Relaxed structures from a DFT study of these cases:
- an N vacancy with added H near the interface of Si2N2O on Si(001)
- an N vacancy near the interface of Si2N2O on Si(001)

They can include metastable forms and reference structures, such as a clean host or a free molecule. Learned potentials proposed many of the starting structures, and made any amorphous part.

A periodic cell (H9N49O25Si161, charge +1, net moment 1 μB), relaxed in r2SCAN:
244
Lattice="11.5491 0 0 0 11.5491 0 -0.0578 0.2343 28.0609" pbc="T T T"
O 7.362 7.509 0.089
N 11.325 0.236 0.164
N 3.499 3.346 0.371
Si 9.488 3.91 0.72
Si 6.538 11.487 0.669
Si 1.38 0.341 0.893
Si 5.104 3.708 0.923
Si 5.896 7.651 0.856
Si 1.362 7.784 0.91
Si 9.699 0.097 0.982
Si 10.475 7.807 0.99
Si 2.072 4.029 1.157
Si 1.894 9.816 2.046
Si 5.812 1.812 2.102
Si 9.619 5.868 2.078
Si 5.961 9.65 2.101
Si 9.519 2.058 2.249
Si 5.587 5.722 2.174
Si 9.753 9.672 2.25
Si 1.666 2.086 2.418
Si 1.92 5.992 2.366
Si 7.64 5.809 3.443
Si 3.894 9.751 3.38
Si 3.804 1.909 3.484
Si 7.619 1.98 3.591
Si 11.469 5.771 3.597
Si 7.784 9.611 3.571
Si 0.085 9.742 3.619
Si 11.351 2.034 3.744
Si 3.828 5.925 3.686
Si 3.829 3.874 4.866
Si 7.662 3.928 4.895
Si 7.676 7.693 4.913
Si 11.524 7.756 4.919
Si 3.861 7.886 4.916
Si 3.822 11.585 4.886
Si 7.691 11.571 4.913
Si 11.501 0.066 5.015
Si 11.467 3.94 5.049
Si 1.917 0.055 6.295
Si 1.92 3.88 6.269
Si 5.736 3.921 6.252
Si 9.531 3.921 6.339
Si 9.595 7.731 6.301
Si 1.917 7.768 6.271
Si 5.762 7.784 6.302
Si 5.749 11.592 6.257
Si 9.568 11.578 6.339
Si 5.75 1.989 7.61
Si 1.928 5.808 7.613
Si 5.726 5.822 7.643
Si 1.911 1.979 7.65
Si 9.568 1.977 7.669
Si 9.573 5.821 7.697
Si 1.888 9.679 7.654
Si 5.751 9.703 7.664
Si 9.564 9.655 7.687
Si 3.834 1.996 8.993
Si 7.642 1.973 9.018
Si 11.518 1.975 8.997
Si 0 5.775 8.987
Si 3.811 5.793 9.017
Si 7.637 5.806 9.041
Si 3.817 9.687 9.019
Si 11.519 9.664 9.02
Si 7.644 9.689 9.056
Si -0.008 7.696 10.326
Si 3.812 7.728 10.336
Si 3.822 0.097 10.364
Si -0.018 3.869 10.402
Si 3.802 3.875 10.417
Si 7.643 3.864 10.419
Si 7.628 7.738 10.373
Si 7.643 11.629 10.411
Si 11.517 11.613 10.364
Si 9.603 7.699 11.646
Si 1.899 0.128 11.722
Si 1.904 7.725 11.699
Si 5.7 7.693 11.722
Si 9.598 11.61 11.728
Si 5.712 3.837 11.798
Si 9.597 3.848 11.764
Si 1.882 3.86 11.821
Si 5.707 11.633 11.776
Si 9.548 5.817 13.05
Si 5.667 9.642 13.009
Si 9.617 9.621 12.971
Si 1.894 9.708 12.959
Si 1.91 5.835 13.119
Si 5.728 5.772 13.118
Si 9.633 1.928 13.177
Si 1.874 1.951 13.266
Si 5.696 1.958 13.259
Si 7.647 9.518 14.214
Si 0.006 9.787 14.304
Si 11.469 5.92 14.375
Si 3.738 9.651 14.37
Si 7.71 1.909 14.525
Si 3.836 5.741 14.52
Si 7.657 5.745 14.469
Si 3.768 1.909 14.722
Si 11.495 1.962 14.686
Si 11.471 7.933 15.647
Si 7.645 11.348 15.598
Si 3.755 7.749 15.739
Si 7.562 7.72 15.731
Si 11.507 4.099 15.817
Si 7.795 3.859 15.899
Si 3.764 11.369 15.971
Si 11.437 11.432 15.992
Si 3.795 3.918 16.079
Si 9.516 8.204 16.891
Si 5.843 10.687 16.92
Si 1.783 7.582 17.001
Si 5.629 8.175 17.076
Si 5.881 3.662 17.233
Si 9.351 11.112 17.171
Si 9.714 4.38 17.306
Si 1.766 4.467 17.273
Si 1.801 11.163 17.418
O 9.297 1.001 18.009
N 1.649 6.091 17.975
N 9.092 9.573 18.043
N 6.086 2.208 18.288
H 10.064 3.339 18.294
Si 9.733 6.553 18.426
O 5.28 7.304 18.48
N 1.984 0.821 18.633
O 1.414 3.511 18.555
N 6.3 4.712 18.618
Si 6.178 0.515 18.737
N 8.257 7.142 19.113
Si 5.528 5.996 19.44
Si 1.654 9.648 19.429
Si 8.875 1.486 19.489
Si 1.745 2.274 19.515
Si 6.657 3.292 19.512
H 3.102 7.781 19.527
Si 8.31 8.846 19.471
Si 1.069 6.438 19.574
N 11.021 7.008 19.597
N 4.873 11.252 19.628
Si 3.349 0.425 19.74
N 7.522 0.503 19.883
O 6.839 9.408 19.938
O 0.107 9.581 19.898
N 3.402 2.121 20.042
N 8.255 3.043 19.973
N 4.116 5.196 20.026
H 7.949 6.673 19.96
N 2.275 7.961 20.114
O 10.163 1.222 20.442
N 2.49 10.684 20.557
Si 4.151 3.475 20.72
Si 10.867 8.373 20.668
N 1.344 5.368 20.82
O 6.299 6.492 20.843
Si 5.552 10.055 20.759
O 5.745 3.194 20.87
N 9.267 8.802 20.921
N 0.831 2.536 21.012
Si 3.006 5.524 21.267
N 4.763 8.622 21.425
Si 7.519 0.366 21.598
Si 10.851 2.115 21.619
Si 8.438 3.297 21.693
O 10.048 3.541 21.798
Si 1.357 3.947 21.845
Si 3.139 8.205 21.835
N 3.074 3.949 21.916
N 6.056 11.162 22.003
H 7.694 4.467 22.132
Si 5.947 7.47 22.119
O 0.048 8.178 22.114
Si 2.404 10.839 22.232
N 8.753 11.007 22.317
N 8.055 1.797 22.495
N 3.055 6.658 22.517
Si 8.724 9.324 22.46
O 3.624 0.221 22.642
N 7.204 8.503 22.738
O 1.073 11.478 22.828
N 2.577 9.324 22.952
Si 5.127 0.362 23.206
N 10.757 1.464 23.233
Si 9.153 0.739 23.416
N 5.168 2.074 23.373
H 6.058 2.549 23.453
N 0.825 4.307 23.471
N 5.385 6.415 23.465
H 6.846 8.825 23.639
Si 11.133 8.077 23.695
Si 0.822 1.126 23.9
O 7.942 6.075 23.853
N 10.537 6.515 23.913
N 9.787 9.15 23.871
N 2.214 2.162 23.964
Si 3.779 6.013 24.007
Si 3.888 2.641 24.317
N 3.508 4.353 24.459
Si 11.322 5.133 24.451
Si 6.529 5.974 24.616
Si 2.191 9.395 24.626
Si 1.905 3.709 24.697
Si 9.21 5.96 24.806
N 0.903 8.225 24.802
N 5.369 11.381 24.799
H 1.76 10.724 24.934
N 8.526 11.567 24.891
N 9.877 4.374 25.014
H 5.21 10.427 25.094
O 6.549 4.47 25.217
Si 9.239 10.042 25.254
N 3.213 6.816 25.418
O 0.582 0.749 25.459
O 3.461 9.327 25.701
O 6.44 7.12 25.775
N 0.66 5.574 25.901
Si 1.514 7.016 25.88
N 4.13 2.1 25.979
Si 5.409 0.981 26.074
N 6.86 1.953 26.131
O 8.106 9.187 26.063
O 8.921 6.69 26.229
N 9.79 1.747 26.307
N 1.635 3.272 26.349
O 10.442 10.502 26.254
Si 8.256 0.98 26.362
Si 9.758 3.444 26.441
Si 10.983 0.495 26.541
Si 6.871 3.621 26.595
Si 7.712 7.717 26.596
Si 3.552 7.991 26.647
Si 2.941 2.452 27.159
Si 0.789 4.444 27.279
N 8.364 3.886 27.358
N 1.987 7.73 27.383
O 5.447 11.649 27.45
O 5.772 4.23 27.569
H 10.02 8.188 27.636
N 10.782 3.985 27.695
O 4.723 8.068 27.718
O 2.403 1.027 27.786
N 8.141 0.285 27.994

A periodic cell (H9N49O25Si161, charge +1, net moment 1 μB), relaxed in r2SCAN:
244
Lattice="11.5491 0 0 0 11.5491 0 -0.0578 0.2343 28.0609" pbc="T T T"
O 7.361 7.493 0.096
N 11.329 0.236 0.153
N 3.499 3.347 0.362
Si 9.486 3.908 0.713
Si 6.539 11.488 0.665
Si 1.381 0.339 0.89
Si 5.105 3.71 0.914
Si 5.893 7.648 0.855
Si 1.363 7.783 0.91
Si 9.704 0.101 0.979
Si 10.475 7.81 0.99
Si 2.072 4.029 1.15
Si 1.894 9.817 2.046
Si 5.811 1.816 2.097
Si 9.618 5.87 2.074
Si 5.963 9.653 2.099
Si 9.523 2.062 2.248
Si 5.583 5.722 2.174
Si 9.756 9.678 2.25
Si 1.666 2.089 2.415
Si 1.918 5.991 2.365
Si 7.639 5.816 3.442
Si 3.896 9.761 3.381
Si 3.805 1.918 3.483
Si 7.62 1.988 3.589
Si 11.467 5.777 3.597
Si 7.785 9.62 3.571
Si 0.086 9.751 3.621
Si 11.353 2.045 3.745
Si 3.826 5.93 3.686
Si 3.824 0.048 4.888
Si 3.829 3.882 4.87
Si 7.663 3.938 4.896
Si 7.677 7.703 4.913
Si 11.525 7.765 4.92
Si 3.862 7.895 4.915
Si 7.692 11.582 4.914
Si 11.502 0.078 5.019
Si 11.467 3.95 5.053
Si 1.919 0.071 6.298
Si 5.751 0.059 6.262
Si 1.921 3.894 6.274
Si 5.737 3.934 6.255
Si 9.53 3.935 6.344
Si 9.595 7.746 6.303
Si 1.918 7.782 6.272
Si 5.763 7.799 6.302
Si 9.568 11.595 6.344
Si 5.753 2.006 7.619
Si 1.93 5.825 7.617
Si 5.727 5.839 7.645
Si 1.913 1.995 7.656
Si 9.567 1.994 7.679
Si 9.574 5.838 7.702
Si 1.89 9.694 7.657
Si 5.753 9.718 7.668
Si 9.565 9.671 7.692
Si 3.836 2.017 9.001
Si 7.643 1.999 9.035
Si 11.52 1.996 9.004
Si 0.002 5.797 8.991
Si 3.813 5.814 9.022
Si 7.637 5.832 9.046
Si 3.819 9.707 9.024
Si 11.521 9.683 9.024
Si 7.645 9.709 9.062
Si -0.005 7.718 10.334
Si 3.814 7.75 10.343
Si 3.825 0.116 10.371
Si 7.644 0.099 10.422
Si -0.015 3.894 10.408
Si 3.804 3.899 10.424
Si 7.643 3.899 10.433
Si 7.628 7.761 10.384
Si 11.521 11.633 10.369
Si 1.902 0.152 11.729
Si 5.698 7.721 11.736
Si 9.606 7.724 11.654
Si 1.909 7.751 11.709
Si 9.604 11.632 11.734
Si 5.708 0.107 11.788
Si 1.885 3.892 11.828
Si 5.708 3.877 11.812
Si 9.603 3.886 11.774
Si 9.623 9.643 12.981
Si 1.899 9.735 12.969
Si 5.664 9.667 13.029
Si 5.714 5.81 13.145
Si 1.912 5.865 13.134
Si 9.56 5.853 13.072
Si 9.634 1.96 13.172
Si 1.879 1.98 13.267
Si 5.703 1.991 13.261
Si 7.654 9.536 14.222
Si 0.013 9.807 14.316
Si 11.484 5.97 14.405
Si 3.732 9.683 14.396
Si 7.716 1.932 14.528
Si 7.658 5.766 14.476
Si 3.82 5.795 14.561
Si 3.776 1.961 14.72
Si 11.493 2.011 14.675
Si 7.648 11.37 15.601
Si 7.574 7.736 15.738
Si 11.508 7.978 15.702
Si 11.515 4.135 15.826
Si 3.722 7.804 15.8
Si 7.803 3.879 15.904
Si 3.781 11.431 15.971
Si 11.427 11.484 15.967
Si 3.792 3.954 16.101
Si 9.531 8.201 16.905
Si 5.849 10.694 16.921
Si 5.639 8.179 17.079
Si 5.889 3.67 17.235
Si 1.781 7.656 17.169
Si 9.358 11.121 17.168
Si 9.72 4.396 17.315
Si 1.759 4.501 17.303
Si 1.789 11.218 17.362
O 9.301 1.007 18.01
N 1.643 6.105 18.023
N 9.099 9.582 18.036
N 6.099 2.203 18.282
H 10.068 3.334 18.281
O 1.401 3.47 18.529
Si 9.761 6.555 18.46
O 5.322 7.286 18.461
N 6.314 4.705 18.625
Si 6.191 0.512 18.738
N 1.903 0.746 18.703
N 8.271 7.149 19.117
Si 1.645 9.31 19.273
Si 5.514 5.987 19.431
Si 8.88 1.484 19.49
Si 1.716 2.258 19.519
Si 6.668 3.284 19.511
Si 8.336 8.849 19.466
N 11.03 6.998 19.634
N 4.882 11.243 19.645
Si 3.36 0.429 19.672
Si 1.114 6.477 19.66
O 0.126 9.59 19.817
N 7.528 0.501 19.887
O 6.859 9.402 19.925
N 3.397 2.107 19.985
N 8.266 3.04 19.976
N 4.122 5.146 20.01
H 7.94 6.683 19.957
N 2.152 7.878 20.242
O 10.162 1.208 20.445
H 3.409 9.95 20.514
N 2.567 10.525 20.478
Si 4.16 3.449 20.698
Si 10.898 8.403 20.658
N 1.343 5.302 20.824
O 6.273 6.488 20.84
Si 5.608 10.028 20.779
O 5.749 3.147 20.862
N 9.291 8.833 20.91
N 0.835 2.5 21.022
Si 3.007 5.479 21.247
N 4.732 8.626 21.42
Si 7.533 0.371 21.602
Si 10.848 2.098 21.622
Si 8.445 3.296 21.695
O 10.057 3.529 21.804
Si 3.064 8.103 21.767
Si 1.369 3.913 21.85
N 3.088 3.897 21.906
N 6.078 11.155 22.007
H 7.701 4.468 22.13
Si 5.92 7.467 22.111
O 0.018 8.244 22.138
Si 2.386 10.772 22.236
N 8.757 11.006 22.327
N 8.058 1.799 22.503
N 3.06 6.592 22.516
Si 8.727 9.32 22.453
O 3.628 11.705 22.553
N 7.188 8.512 22.703
O 1.063 11.488 22.722
N 2.57 9.26 22.919
Si 5.113 0.334 23.19
N 10.758 1.445 23.235
Si 9.149 0.734 23.427
N 5.152 2.041 23.359
H 6.045 2.516 23.396
N 0.824 4.269 23.476
N 5.384 6.411 23.469
H 6.824 8.858 23.594
Si 11.119 8.086 23.705
Si 0.822 1.093 23.876
O 7.948 6.089 23.851
N 10.549 6.51 23.907
N 9.756 9.136 23.889
N 2.219 2.119 23.96
Si 3.779 5.988 24.004
Si 3.891 2.623 24.314
Si 11.328 5.123 24.444
N 3.503 4.327 24.458
Si 6.533 5.972 24.611
Si 2.208 9.363 24.596
Si 1.902 3.672 24.693
Si 9.217 5.963 24.802
N 0.894 8.235 24.813
H 1.832 10.729 24.821
N 5.326 11.364 24.789
N 8.51 11.562 24.896
N 9.877 4.373 25.008
H 5.168 10.413 25.094
O 6.557 4.463 25.202
Si 9.211 10.033 25.266
O 0.577 0.683 25.427
N 3.207 6.806 25.409
O 3.454 9.315 25.697
O 6.438 7.101 25.784
N 0.659 5.567 25.898
Si 1.509 7.011 25.88
N 4.131 2.091 25.977
Si 5.406 0.968 26.064
N 6.856 1.945 26.122
O 8.076 9.187 26.078
O 8.929 6.697 26.224
N 9.797 1.741 26.292
N 1.624 3.248 26.346
O 10.415 10.491 26.267
Si 8.257 0.981 26.363
Si 9.759 3.439 26.433
Si 10.982 0.478 26.529
Si 6.869 3.615 26.583
Si 7.707 7.707 26.601
Si 3.551 7.976 26.643
Si 2.942 2.445 27.157
Si 0.789 4.435 27.271
N 8.363 3.875 27.35
N 1.99 7.718 27.384
O 5.455 11.636 27.439
O 5.773 4.23 27.558
H 10.018 8.193 27.638
N 10.78 3.982 27.69
O 4.725 8.068 27.712
O 2.41 1.02 27.786
N 8.144 0.294 27.996

A periodic cell (H9N49O25Si161, charge +1, net moment 1 μB), relaxed in r2SCAN:
244
Lattice="11.5491 0 0 0 11.5491 0 -0.0578 0.2343 28.0609" pbc="T T T"
O 7.372 7.484 0.096
N 11.329 0.237 0.159
N 3.505 3.352 0.361
Si 9.492 3.907 0.709
Si 6.539 11.486 0.662
Si 1.384 0.345 0.889
Si 5.11 3.709 0.917
Si 5.905 7.636 0.858
Si 1.373 7.783 0.903
Si 9.705 0.1 0.982
Si 10.484 7.81 0.987
Si 2.077 4.034 1.148
Si 1.9 9.82 2.04
Si 5.814 1.813 2.098
Si 9.626 5.869 2.071
Si 5.967 9.648 2.093
Si 9.525 2.063 2.248
Si 5.594 5.717 2.181
Si 9.76 9.676 2.249
Si 1.67 2.094 2.414
Si 1.926 5.994 2.365
Si 7.65 5.815 3.445
Si 3.902 9.76 3.376
Si 3.808 1.92 3.483
Si 7.622 1.989 3.589
Si 11.474 5.78 3.596
Si 7.789 9.62 3.568
Si 0.093 9.753 3.617
Si 11.356 2.048 3.744
Si 3.832 5.932 3.687
Si 3.829 0.048 4.884
Si 3.833 3.885 4.87
Si 7.669 3.938 4.897
Si 7.683 7.704 4.912
Si 11.531 7.769 4.918
Si 3.868 7.897 4.915
Si 7.697 11.582 4.911
Si 11.507 0.08 5.015
Si 11.472 3.954 5.053
Si 1.924 0.073 6.295
Si 5.755 0.061 6.258
Si 1.926 3.897 6.273
Si 5.742 3.938 6.254
Si 9.536 3.939 6.346
Si 9.601 7.75 6.302
Si 1.923 7.785 6.271
Si 5.768 7.801 6.301
Si 9.574 11.597 6.34
Si 5.758 2.008 7.615
Si 1.935 5.83 7.618
Si 5.732 5.842 7.645
Si 1.918 1.997 7.653
Si 9.573 1.995 7.676
Si 9.579 5.845 7.704
Si 1.895 9.698 7.655
Si 5.758 9.722 7.665
Si 9.571 9.675 7.69
Si 3.842 2.02 8.998
Si 7.648 2 9.029
Si 11.526 1.998 9.002
Si 0.008 5.803 8.993
Si 3.819 5.819 9.022
Si 7.64 5.838 9.049
Si 3.824 9.712 9.022
Si 11.527 9.688 9.022
Si 7.649 9.715 9.06
Si 0.001 7.726 10.335
Si 3.819 7.756 10.342
Si -0.022 0.088 10.367
Si 3.831 0.121 10.369
Si 7.648 0.104 10.42
Si -0.008 3.896 10.406
Si 3.81 3.902 10.42
Si 7.653 3.898 10.428
Si 7.626 7.772 10.386
Si 9.607 7.728 11.648
Si 1.908 0.158 11.727
Si 5.696 7.74 11.744
Si 1.917 7.759 11.71
Si 9.609 11.635 11.73
Si 5.712 0.115 11.788
Si 1.892 3.894 11.825
Si 5.718 3.88 11.804
Si 9.611 3.882 11.773
Si 9.617 9.646 12.973
Si 1.903 9.745 12.974
Si 5.654 9.688 13.048
Si 5.728 5.815 13.131
Si 1.917 5.869 13.128
Si 9.564 5.854 13.061
Si 9.647 1.955 13.177
Si 1.887 1.985 13.267
Si 5.715 2 13.259
Si 7.653 9.547 14.226
Si 0.007 9.798 14.303
Si 11.486 5.967 14.394
Si 3.718 9.721 14.43
Si 7.727 1.936 14.527
Si 3.834 5.801 14.538
Si 7.666 5.773 14.467
Si 3.786 1.985 14.717
Si 11.51 1.999 14.685
Si 7.658 11.379 15.609
Si 7.584 7.741 15.732
Si 11.51 7.973 15.693
Si -0.033 4.136 15.819
Si 3.746 7.804 15.778
Si 7.816 3.886 15.894
Si 3.805 11.489 16.019
Si 11.45 11.454 15.969
Si 3.805 3.975 16.091
Si 9.537 8.202 16.906
Si 5.862 10.689 16.933
Si 1.808 7.633 17.112
Si 5.651 8.174 17.075
Si 5.902 3.669 17.22
Si 9.369 11.117 17.175
Si 9.725 4.403 17.315
Si 1.766 4.523 17.28
Si 1.813 11.136 17.385
O 9.328 0.994 18.033
N 1.65 6.117 18.011
N 9.097 9.581 18.035
N 6.109 2.196 18.256
H 10.062 3.334 18.278
O 5.332 7.273 18.447
O 1.405 3.482 18.499
Si 9.763 6.562 18.463
N 6.33 4.695 18.614
Si 6.174 0.513 18.745
N 1.559 0.711 18.845
N 8.27 7.152 19.117
H 0.815 0.207 19.341
Si 5.524 5.974 19.416
Si 1.737 9.407 19.426
Si 8.877 1.474 19.504
Si 1.661 2.319 19.546
Si 6.669 3.268 19.494
Si 8.321 8.855 19.468
Si 1.122 6.504 19.649
N 11.034 7.01 19.628
N 4.864 11.259 19.651
Si 3.321 0.35 19.817
O 0.139 9.595 19.794
N 7.519 0.496 19.889
N 3.344 2.071 19.873
O 6.841 9.405 19.921
N 8.26 3.031 19.982
N 4.118 5.127 19.962
H 7.935 6.682 19.953
N 2.164 7.888 20.23
O 10.17 1.214 20.458
N 2.502 10.565 20.542
Si 4.134 3.424 20.622
Si 10.902 8.418 20.646
O 5.711 3.094 20.815
N 1.353 5.318 20.805
O 6.275 6.454 20.833
Si 5.548 10.012 20.761
N 9.295 8.847 20.899
N 0.804 2.536 21.038
Si 3.025 5.475 21.22
N 4.758 8.591 21.408
Si 7.51 0.347 21.605
Si 10.825 2.113 21.654
Si 8.414 3.284 21.705
Si 3.101 8.137 21.747
O 10.022 3.534 21.832
Si 1.363 3.945 21.852
N 3.083 3.871 21.851
N 6.053 11.131 22
H 7.643 4.443 22.128
Si 5.933 7.45 22.101
O 0.025 8.26 22.128
Si 2.403 10.756 22.225
N 8.745 10.997 22.328
O 3.612 0.208 22.541
N 8.046 1.781 22.503
N 3.085 6.595 22.481
Si 8.73 9.31 22.451
N 7.212 8.477 22.703
O 1.078 11.441 22.799
N 2.621 9.259 22.945
Si 5.1 0.333 23.181
N 10.758 1.434 23.247
Si 9.141 0.721 23.428
N 5.162 2.041 23.356
H 6.058 2.506 23.424
N 0.834 4.292 23.474
N 5.396 6.405 23.464
H 6.859 8.789 23.611
Si 11.132 8.095 23.7
O 7.953 6.067 23.85
Si 0.831 1.079 23.893
N 10.555 6.518 23.902
N 9.764 9.139 23.887
N 2.216 2.126 23.956
Si 3.785 5.993 23.981
Si 3.894 2.623 24.302
N 3.508 4.327 24.423
Si 11.336 5.136 24.449
Si 6.538 5.962 24.61
Si 2.235 9.364 24.608
Si 1.911 3.676 24.683
Si 9.225 5.963 24.797
N 0.906 8.239 24.809
N 5.316 11.365 24.783
H 1.858 10.721 24.879
N 8.508 11.556 24.9
N 9.889 4.374 25.007
H 5.169 10.412 25.087
O 6.553 4.454 25.204
Si 9.217 10.03 25.266
N 3.209 6.797 25.397
O 0.589 0.698 25.451
O 3.485 9.3 25.708
O 6.448 7.095 25.78
N 0.653 5.581 25.906
Si 1.515 7.016 25.875
N 4.135 2.099 25.971
Si 5.404 0.968 26.058
N 6.858 1.942 26.122
O 8.084 9.182 26.08
O 8.938 6.695 26.221
N 9.796 1.739 26.293
N 1.637 3.268 26.339
O 10.42 10.493 26.266
Si 8.258 0.978 26.364
Si 9.765 3.438 26.43
Si 10.984 0.48 26.535
Si 6.873 3.612 26.584
Si 7.715 7.701 26.6
Si 3.567 7.957 26.641
Si 2.948 2.455 27.151
N 8.369 3.876 27.346
Si 0.792 4.443 27.269
N 2.002 7.711 27.381
O 5.455 11.637 27.435
O 5.783 4.23 27.565
H 10.024 8.194 27.636
N 10.787 3.976 27.688
O 4.734 8.03 27.718
O 2.409 1.032 27.785
N 8.145 0.292 27.997

A periodic cell (H9N49O25Si161, charge +1, net moment 1 μB), relaxed in r2SCAN:
244
Lattice="11.5491 0 0 0 11.5491 0 -0.0578 0.2343 28.0609" pbc="T T T"
O 7.359 7.497 0.091
N 11.324 0.237 0.161
N 3.499 3.347 0.369
Si 9.487 3.912 0.715
Si 6.537 11.49 0.666
Si 1.379 0.343 0.889
Si 5.104 3.709 0.921
Si 5.892 7.646 0.852
Si 1.363 7.784 0.904
Si 9.699 0.099 0.979
Si 10.475 7.808 0.988
Si 2.072 4.031 1.152
Si 1.894 9.816 2.042
Si 5.811 1.813 2.1
Si 9.619 5.869 2.076
Si 5.96 9.65 2.095
Si 9.52 2.061 2.246
Si 5.585 5.721 2.175
Si 9.753 9.674 2.247
Si 1.667 2.088 2.415
Si 1.921 5.993 2.364
Si 7.64 5.81 3.442
Si 3.895 9.753 3.377
Si 3.805 1.911 3.482
Si 7.62 1.981 3.589
Si 11.47 5.772 3.594
Si 7.783 9.612 3.567
Si 0.086 9.744 3.616
Si 11.352 2.036 3.741
Si 3.827 5.925 3.686
Si 3.83 3.874 4.867
Si 7.663 3.93 4.894
Si 7.676 7.695 4.911
Si 11.526 7.758 4.916
Si 3.863 7.889 4.915
Si 3.823 11.587 4.883
Si 7.692 11.572 4.91
Si 11.502 0.068 5.013
Si 11.469 3.942 5.047
Si 1.918 0.057 6.292
Si 1.922 3.882 6.268
Si 5.738 3.922 6.253
Si 9.533 3.924 6.337
Si 9.596 7.734 6.298
Si 1.918 7.771 6.269
Si 5.763 7.787 6.302
Si 5.75 11.594 6.256
Si 9.569 11.581 6.337
Si 1.913 1.981 7.649
Si 5.754 1.989 7.612
Si 1.931 5.811 7.611
Si 5.729 5.825 7.643
Si 9.57 1.98 7.668
Si 9.576 5.824 7.695
Si 1.889 9.682 7.653
Si 5.754 9.707 7.665
Si 9.566 9.658 7.686
Si 3.836 1.998 8.993
Si 7.648 1.977 9.022
Si 11.521 1.978 8.995
Si 0.003 5.778 8.984
Si 3.812 5.796 9.016
Si 7.641 5.81 9.04
Si 3.818 9.692 9.019
Si 11.521 9.668 9.019
Si 7.648 9.693 9.057
Si -0.005 7.699 10.324
Si 3.814 7.732 10.335
Si 3.823 0.1 10.367
Si -0.015 3.873 10.399
Si 3.804 3.878 10.415
Si 7.647 3.87 10.422
Si 7.631 7.742 10.373
Si 7.655 11.632 10.416
Si 11.521 11.617 10.363
Si 9.607 7.704 11.645
Si 1.898 0.13 11.726
Si 1.907 7.731 11.698
Si 5.702 7.7 11.722
Si 9.612 11.61 11.739
Si 5.712 3.845 11.799
Si 1.884 3.862 11.819
Si 9.603 3.851 11.765
Si 5.715 11.641 11.771
Si 9.549 5.822 13.048
Si 9.634 9.616 12.982
Si 1.896 9.71 12.964
Si 5.68 9.651 13.003
Si 1.912 5.839 13.114
Si 5.725 5.78 13.121
Si 9.643 1.936 13.184
Si 1.876 1.956 13.269
Si 5.705 1.965 13.256
Si 7.658 9.526 14.211
Si 0.02 9.771 14.329
Si 11.474 5.931 14.369
Si 3.751 9.678 14.359
Si 7.716 1.911 14.526
Si 7.657 5.749 14.465
Si 3.826 5.758 14.525
Si 3.775 1.903 14.714
Si 11.504 1.961 14.701
Si 7.651 11.352 15.599
Si 7.569 7.724 15.719
Si 3.772 7.781 15.726
Si 11.487 7.908 15.685
Si 11.473 4.123 15.819
Si 7.788 3.863 15.895
Si 3.766 11.378 15.98
Si 11.446 11.426 16.005
Si 3.803 3.916 16.064
Si 9.512 8.196 16.9
Si 5.849 10.689 16.919
Si 1.833 7.724 17.047
Si 5.644 8.18 17.069
Si 5.883 3.659 17.24
Si 1.756 4.406 17.242
Si 9.354 11.111 17.175
Si 9.693 4.386 17.324
Si 1.803 11.137 17.431
O 9.298 0.998 18.013
N 9.081 9.569 18.035
N 1.871 6.118 18.061
N 6.087 2.205 18.284
H 10.068 3.328 18.283
H 2.853 6.067 18.385
Si 9.731 6.556 18.448
O 5.298 7.272 18.438
O 1.404 3.489 18.542
N 1.955 0.791 18.646
N 6.31 4.706 18.618
Si 6.175 0.51 18.741
N 8.252 7.141 19.125
Si 5.529 5.993 19.433
Si 8.875 1.478 19.496
Si 1.73 2.252 19.52
Si 6.661 3.285 19.512
Si 8.297 8.851 19.471
Si 1.686 9.536 19.481
N 11.036 7.037 19.574
N 4.869 11.249 19.618
Si 3.335 0.396 19.738
Si 1.107 6.573 19.731
O 0.091 9.637 19.841
N 7.52 0.499 19.883
O 6.823 9.406 19.922
N 3.393 2.1 20.023
N 8.258 3.038 19.972
N 4.095 5.179 19.972
H 7.941 6.679 19.975
N 2.135 7.956 20.229
O 10.164 1.218 20.445
Si 10.874 8.436 20.646
N 2.506 10.648 20.559
Si 4.144 3.453 20.698
N 1.347 5.35 20.825
O 6.273 6.483 20.843
Si 5.531 10.041 20.754
O 5.738 3.19 20.861
N 9.262 8.825 20.907
N 0.83 2.532 21.014
Si 3.018 5.516 21.257
N 4.743 8.619 21.414
Si 7.509 0.361 21.6
Si 10.85 2.109 21.624
Si 8.437 3.293 21.695
O 10.047 3.536 21.801
Si 1.367 3.941 21.848
Si 3.085 8.185 21.759
N 3.087 3.938 21.902
N 6.044 11.157 21.994
H 7.692 4.466 22.126
Si 5.916 7.478 22.112
O -0.002 8.228 22.118
Si 2.405 10.811 22.234
N 8.742 11.005 22.322
N 8.049 1.795 22.494
N 3.067 6.646 22.5
Si 8.713 9.32 22.458
O 3.614 0.213 22.644
N 7.191 8.501 22.72
O 1.073 11.473 22.813
N 2.582 9.297 22.942
Si 5.118 0.352 23.203
N 10.755 1.456 23.235
Si 9.147 0.737 23.417
N 5.165 2.065 23.369
H 6.056 2.54 23.44
N 0.825 4.302 23.469
N 5.382 6.418 23.464
H 6.834 8.826 23.621
Si 11.117 8.089 23.697
O 7.941 6.078 23.849
Si 0.825 1.113 23.895
N 10.537 6.517 23.906
N 9.758 9.146 23.882
N 2.211 2.157 23.96
Si 3.774 6.016 23.993
Si 3.887 2.64 24.31
Si 11.322 5.135 24.445
N 3.505 4.351 24.45
Si 6.526 5.977 24.611
Si 2.2 9.383 24.607
Si 1.904 3.705 24.694
Si 9.21 5.965 24.8
N 0.892 8.231 24.801
N 5.367 11.377 24.798
H 1.781 10.718 24.91
N 8.517 11.571 24.894
N 9.876 4.376 25.01
H 5.192 10.427 25.097
O 6.549 4.473 25.214
Si 9.221 10.043 25.261
N 3.203 6.816 25.407
O 0.583 0.737 25.456
O 3.461 9.324 25.701
O 6.437 7.119 25.774
N 0.656 5.574 25.898
Si 1.507 7.019 25.873
N 4.13 2.101 25.974
Si 5.407 0.981 26.068
N 6.858 1.956 26.131
O 8.091 9.195 26.08
O 8.923 6.698 26.223
N 9.79 1.749 26.306
N 1.634 3.271 26.348
O 10.429 10.503 26.257
Si 8.254 0.986 26.362
Si 9.758 3.446 26.436
Si 10.981 0.493 26.536
Si 6.87 3.625 26.59
Si 7.707 7.716 26.595
Si 3.549 7.985 26.64
Si 2.942 2.453 27.154
Si 0.789 4.446 27.273
N 8.364 3.889 27.355
N 1.984 7.726 27.379
O 5.445 11.653 27.448
O 5.774 4.235 27.57
H 10.018 8.188 27.636
N 10.781 3.987 27.692
O 4.718 8.058 27.717
O 2.404 1.029 27.785
N 8.14 0.291 27.995
